DFT results

r2SCAN run on tetragonal Sn2FeTe2F2 [P-4m2, tetragonal] finished: VB1–VB2 splitting in the spin channel of the VBM = 0.68 eV
r2SCAN run on monoclinic monostrontium ruthenate [Cm, monoclinic] finished: VB1–VB2 splitting in the spin channel of the VBM = 0.25 eV
r2SCAN+rVV10 run on half-Heusler BiPtCe finished: VB1–VB2 splitting in the spin channel of the VBM = 1.01 eV
r2SCAN run on rhombohedral zinc manganese selenide (Zn4MnSe5) [R3m, rhombohedral] finished: VB1–VB2 splitting in the spin channel of the VBM = 0.00 eV